[LAK on r2SCAN geometries] amorphous InGaZnO_x (In/Ga/Zn molar ratio 1/1/4), 84 O atoms, quenched structure 5, no defects (remark: such values missed their lab check; a learned potential made the glass): overall mean magnitude of the ¹⁷O NMR quadrupolar coupling C_Q = 3.00 MHz, mean absolute ¹⁷O C_Q of the 27 OM3 sites (M = metal) = 4.19 MHz, mean absolute ¹⁷O C_Q of the 57 OM4 sites (M = metal) = 2.43 MHz